First-principles data

crystal	space group	functional	result
skutterudite EuRu₄Sb₁₂	-	r2SCAN meta-GGA	states at Fermi level with spin-orbit coupling 0.58 per eV per atom
antiperovskite Fe₃RhN	-	r2SCAN meta-GGA	volume 11.3 Å³ per atom
RaGdF₅	C2/c	r²SCAN shifted to the HSE06 gap	onset of direct absorption at 1 per μm 9.00 eV; computed onset above band gap 0.07 eV; onset of direct absorption at 10 per μm 9.20 eV; direct absorption at 589 nm 0.00 per μm; efficiency of an ideal solar cell 0.5 μm thick by direct absorption 0.0 %
BaAg₅Al₇	Imm2	r2SCAN meta-GGA	permittivity at 633 nm (ε1) -7.7; permittivity at 633 nm (ε2) 30